First-principles data

DFT (r2SCAN) gives GaAl₇O₁₂ in R-3, no. 148 a shear modulus of 155 GPa, an E-modulus of 386 GPa, a negative ratio of transverse to axial strain of 0.25, a D_calc of 4.33 g/cc, a bulk modulus of 253 GPa and a universal anisotropy of 0.16. DFT (r2SCAN) predicts that CsEu(SeO4)2 in R-3 has a n(Se 4p) per atom summed over filled states of 1.4, a normalized first moment of the occupied Se 4p projected density of states about the VBM of -5.22 eV, a n(O 2p) per atom summed over filled states of 4.8 and a normalized first moment of the occupied O 2p projected density of states about the VBM of -2.07 eV. r2SCAN shifted to the HSE06 gap gives BaZnO₂ in R-3m, no. 166 a refractive index extrapolated to infinite wavelength of 1.76, an ε_inf of 3.09, an index of refraction at 589 nm of 1.80, a long-wavelength birefringence of 0.141, a birefringence at 589 nm of 0.156 and an Abbe value of 27. DFT (r2SCAN) gives Sc₅Co₄Si₁₀ in P4/mbm, no. 127 a reflectance at a wavelength of 450 nm of 47 %, a reflectance at a wavelength of 550 nm of 47 %, a reflectance at a wavelength of 633 nm of 51 % and a reflectance at a wavelength of 650 nm of 52 %. DFT (r2SCAN) gives BaCaRh₂N₂ in P-4m2, no. 115 (remark: metallic, and in good metals electrons carry most of the heat) a B/G ratio of 2.25, a compressional wave velocity of 5.26 km/s, a transverse elastic wave velocity vt of 2.78 km/s, a Debye-averaged speed of sound of 3.11 km/s, a Debye temperature of 351 K and a minimum lattice thermal conductivity of 0.87 W/mK. r2SCAN+U gives CdVF₆ in P-1, no. 2 an opposite-spin valence band edge below the VBM of 2.33 eV and a width of the fully spin-polarized energy window above the CBM of 0.73 eV. r2SCAN+U predicts that Mn2OF3 in Imma has an average electron effective mass of 0.79 m₀. DFT (r2SCAN) predicts that Y₂MgAl₃ in P6₃/mmc, no. 194 has a mean net atomic charge of Y from Bader analysis of 1.36 e, a mean net atomic charge of Mg from Bader analysis of 1.41 e and a mean net atomic charge of Al from Bader analysis of -1.37 e. DFT (r2SCAN) predicts that Ca₂Pt₇AlSi₃ in I-4m2, no. 119 has a reflectance at a wavelength of 450 nm of 55 %, a reflectance at a wavelength of 550 nm of 59 %, a reflectance at a wavelength of 633 nm of 58 % and a reflectance at a wavelength of 650 nm of 58 %. r2SCAN+rVV10 gives Ag₂CdIBr₃ in P1, no. 1 a heat of formation of -0.58 eV per atom. DFT (r2SCAN) gives PtVO₄ in I4₁md, no. 109 a shear modulus of 106 GPa, an E-modulus of 280 GPa, a negative ratio of transverse to axial strain of 0.32, a D_calc of 8.30 g/cc, a bulk modulus of 258 GPa and a universal anisotropy of 2.3. hybrid DFT (HSE06) gives BaZn₂O₃ in Immm, no. 71 a computed bandgap energy of 3.16 eV.